First-principles data

MS0 run on AuAg2 (100) (space group Immm), 10.0 Å film finished: work function = 4.48 eV